Calculated properties

ωB97X-D3(BJ) predicts that the product complex of the gas-phase protolysis PtCl2(CO)2 + HCOOH → Pt(HCOO)Cl(CO)2 + HCl (singlet) has a scissile Pt–Cl bond distance of 3.55 Å, a Pt–Cl Mayer BO (bond cleaved in the reaction) of 0.09, a scissile H–O bond distance of 1.81 Å, a H–O Mayer BO (bond cleaved in the reaction) of 0.05, a Pt–O separation for the bond created by the reaction of 2.01 Å and a Mayer bond order of the Pt–O bond formed in the reaction of 0.60.